Calculated properties

Crystal	Space group	Theory	Cell volume per atom [Å3/atom]
Al3Cr2Hf3	P63/mcm, hexagonal	DFT-PBEsol	16.4